titanium tantalum gallium carbide TiTa3Ga2C2 in P3m1 | DFT (r2SCAN) | CIE L*: 74 | CIELAB red-green coordinate a*: 3 | b* coordinate in CIELAB colour space: -1 | chroma C*: 3